{"compound": "the reaction CCHCH2CCCH2CH2CO* + O* → CCHCHCCCH2CH2CO* + OH* on Ru(0001)", "method": "r2SCAN+rVV10//rev-vdW-DF2", "remark": "not checked against measurements", "reaction energy at infinite separation of the adsorbed species [eV]": 0.50}
{"compound": "H-transfer step from adsorbed N(CH3)2 to the Mo(110) surface, N(CH3)2* → CH3NCH2* + H*", "method": "RPBE//rev-vdW-DF2", "remark": "not checked against measurements", "reaction energy at infinite separation of the adsorbed species [eV]": -0.68}